First-principles data

Q: What does HSE06 on r2SCAN geometries give for an O atom (bonded to 2 In, 1 Ga and 1 Zn; 3.24 Å from the defect) at interstitial H (charge -1; as a hydroxyl; nearest metals Zn at 2.5 Å, Zn at 2.5 Å, In at 2.6 Å, Ga at 2.7 Å and Ga at 2.9 Å) in amorphous InGaZnO4 of low density (5.53 g/cm³) (remark: such values missed their lab check; a learned potential made the glass; metals trap two of the electrons, and in HSE06 such forms are almost never as stable as charge +1)?
A: The ¹⁷O quadrupolar coupling constant C_Q is 2.93 MHz.